First-principles data

[r²SCAN+rVV10 with HSE06 band edges] film of lanthanum oxysulfide (01-11) on magnesium telluride (11-20): band offset VBM(La2O2S) − VBM(MgTe) = -1.00 eV, band offset CBM(La2O2S) − CBM(MgTe) = -0.0320 eV
[r²SCAN+rVV10 with HSE06 band edges] film of strontium fluoride (110) on copper tantalum selenide (110): band offset VBM(SrF2) − VBM(Cu3TaSe4) = -4.31 eV, band offset CBM(SrF2) − CBM(Cu3TaSe4) = 2.37 eV
[r²SCAN+rVV10 with HSE06 band edges] film of argon(110) on bismuth orthosilicate (110): band offset VBM(Ar) − VBM(Bi4Si3O12) = -3.85 eV, band offset CBM(Ar) − CBM(Bi4Si3O12) = 1.72 eV
[r²SCAN+rVV10 with HSE06 band edges] film of bismuth dioxide (111) on niobium pentoxide (111): band offset VBM(BiO2) − VBM(Nb2O5) = 0.118 eV, band offset CBM(BiO2) − CBM(Nb2O5) = -1.68 eV
[r²SCAN+rVV10 with HSE06 band edges] film of Mg3NF3(100) on iron diarsenide (101): band offset VBM(Mg3NF3) − VBM(FeAs2) = -2.03 eV, band offset CBM(Mg3NF3) − CBM(FeAs2) = 2.13 eV
[r²SCAN+rVV10 with HSE06 band edges] film of beryllium oxide (10-10) on RbYS2(10-14): band offset VBM(BeO) − VBM(RbYS2) = -2.62 eV, band offset CBM(BeO) − CBM(RbYS2) = 3.75 eV
[r²SCAN+rVV10 with HSE06 band edges] film of silica(101) [P41212] on arsenic telluride (100): band offset VBM(SiO2) − VBM(As2Te3) = -3.98 eV, band offset CBM(SiO2) − CBM(As2Te3) = 2.91 eV
[r²SCAN+rVV10 with HSE06 band edges] film of BaAgSb(0001) on indium phosphide (111)B: band offset VBM(BaAgSb) − VBM(InP) = 1.09 eV, band offset CBM(BaAgSb) − CBM(InP) = 0.0648 eV